Q: What does DFT-PBEsol give for Mg2CaSbAs (P-3m1) (superlattice period 2 + 2)?
A: The mean electron effective mass is 0.49 electron masses.

Task: estimate the DFT (LDA) result for NiScSb (F-43m) (constrained to the LuNiSb lattice) (remark: doubtful: the gap is so narrow that the bands may be inverted).
Answer: mean electron effective mass 0.83 electron masses

Q: What does optB88-vdW give for cubic barium dichloride?
A: The mean electron effective mass is 0.32 electron masses.

Task: estimate the DFT-r2SCAN result for AlB2N2P (I-4m2) (uniaxial [100] strain of -3.6%).
Answer: mean electron effective mass 0.34 electron masses

Task: estimate the rSCAN result for half-Heusler PdTiGe.
Answer: mean electron effective mass 1.17 electron masses

Q: What does WC give for ZnO (F-43m) (+1% biaxial strain in the (001) plane)?
A: The mean electron effective mass is 0.11 electron masses.
Experiment gives unstrained ZnO (phase not stated) an electron mass of 0.24 m_e (single crystal, bare mass, magnetic field perpendicular to c, cyclotron resonance).

Q: What does DFT (LDA) give for rock-salt barium monotelluride (uniaxial [110] strain of -0.75%) (remark: doubtful)?
A: The mean electron effective mass is 0.29 electron masses.

Q: What does PBEsol+D3(BJ) give for ZnMg3O4 (Pm-3m)?
A: The mean electron effective mass is 0.28 electron masses.

Task: estimate the PBE+D3 result for rock-salt lithium iodide (+0.75% isotropic strain within the (001) plane) (remark: doubtful).
Answer: mean electron effective mass 0.29 electron masses

Task: estimate the LAK result for GaScN2 (R-3m).
Answer: mean electron effective mass 0.54 electron masses

Q: What does DFT-PBEsol give for rock-salt silver(I) chloride (under 4 GPa)?
A: The mean electron effective mass is 0.25 electron masses.
Experimentally, AgCl (Fm-3m) at ambient pressure has an electron mass of 0.431 m_e (polaron mass, low temperature, cyclotron resonance).

Q: What does GLLB-SC give for zinc-blende InP (F-43m)?
A: The mean electron effective mass is 0.08 electron masses.
Experimentally, InP (F-43m) has an electron mass of 0.077 m_e (at Γ).

Task: estimate the PBEsol+D3 result for AlGaN2 (P3m1).
Answer: mean electron effective mass 0.23 electron masses

Q: What does TPSS give for zinc-blende ZnS (F-43m) (-3% isotropic strain within the (001) plane)?
A: The mean electron effective mass is 0.18 electron masses.
Measurements on unstrained ZnS (cubic, F-43m) find an electron mass of 0.34 m_e.

Task: estimate the DFT-r2SCAN result for K2PtCl6-type rubidium hexachlorotitanate(IV) (remark: doubtful).
Answer: mean electron effective mass 2.66 electron masses

Task: estimate the DFT-r2SCAN result for beta-carborundum.
Answer: mean electron effective mass 0.29 electron masses
In experiments on it, the electron mass is 0.31 m_e (zincblende).